Q: What does GFN1-xTB (tight binding) give for Sc2Ga5InN8 (P-42m, No. 111) (ε = +2% along [001], all other strain components zero)?
A: The E(ε) − E(0) is 1.994 meV/atom and the stress along the uniaxial loading direction (positive for tension) is 2.645 GPa.

Q: What does PET-OMAD-S+D3(BJ) (machine-learned potential) give for BaSrZrTiO6 (Pmm2)?
A: The V/N is 13.0 Å³/atom.